Task: estimate the DFT (r2SCAN) result for the (101) surface of HfAg (P4/nmm) (ending in Hf over Hf).
Answer: work function 3.7 eV

Task: estimate the hybrid DFT (HSE06) result for the (111) surface plane of half-Heusler BiPdY (terminated by Y over Pd, from the bulk band edges).
Answer: ionization potential 3.1 eV

Task: estimate the r²SCAN with HSE06 band edges result for a magnesium-on-tin antisite in stannite Cu₂MgS₄Sn (defect formation energy minimized over growth conditions) (remark: further charges may be stable).
Answer: formation energy with Fermi level at valence band top (charge 0) 2.68 eV, formation energy with Fermi level at valence band top (charge -1) 2.76 eV and formation energy with Fermi level at valence band top (charge -2) 3.29 eV

Task: estimate the r²SCAN+rVV10 result for the (0001) surface plane of Mo₂O₈W (P3̄m1) (terminated by O over Mo).
Answer: surface energy 0.3 J/m²

Task: estimate the r²SCAN+U result for the (101̄) surface plane of double perovskite La₂MnNiO₆ (P2₁/c) (terminated by O over O and O).
Answer: surface energy 1.5 J/m²

Q: What does hybrid DFT (HSE06) give for the (001) surface of SrZr(PO4)2 (P-1) (ending in 2 O over P, from the bulk band edges)?
A: The electron affinity is 3.1 eV.

Task: estimate the hybrid DFT (HSE06) result for a carbon–titanium defect pair (C(Al)–Ti(Al)) in α-Al₂O₃ (remark: C_Al–Ti_Al(0) has rearranged away from the named sites).
Answer: metastable transition level above valence band (+1/0) 3.68 eV and metastable transition level below conduction band (+1/0) 4.43 eV

Task: estimate the DFT (r2SCAN) result for the (010) surface of NdNbO4 (C2/c) (ending in 2 O over Nd).
Answer: outer atoms move out from slab middle (O) -0.05 Å

Q: What does hybrid DFT (HSE06) give for the (111) surface of Tm2MgSe4 (Fd-3m) (ending in half a plane of Tm over Mg, from the bulk band edges) (remark: 4f levels left out)?
A: The electron affinity is 3.3 eV.

Q: What does r²SCAN+U give for the (101̄) surface plane of B₂Co₂O₅ (P1̄) (terminated by O over CoB)?
A: The surface energy is 0.7 J/m².

Task: estimate the hybrid DFT (HSE06) result for a samarium substitutional on silver in fischesserite (Ag₃AuSe₂) (remark: further charges may be stable; 4f levels left out).
Answer: transition level above valence band (+2/+1) 0.86 eV, transition level below conduction band (+2/+1) 0.03 eV, transition level above valence band (+1/0) 0.89 eV and transition level below conduction band (+1/0) 0.00 eV

Q: What does r²SCAN+rVV10 with HSE06 band edges give for Te vacancy in Cd2ZnTe2Se (Cmc21)?
A: The transition level above valence band (+2/0) is 0.68 eV and the transition level below conduction band (+2/0) is 1.07 eV.